First-principles data

We ran LAK on a 2D sheet of Pb4SO3 (remark: doubtful: it includes the strain energy of another functional's geometry) and found that its mixing enthalpy ΔH_mix with respect to PbO and PbS in the same 2D structure is 141.7 meV per atom.

When a sheet of Pb4S3O is calculated with SCAN (remark: doubtful: it includes the strain energy of another functional's geometry), the mixing enthalpy ΔH_mix with respect to PbO and PbS in the same 2D structure is 118.0 meV per atom.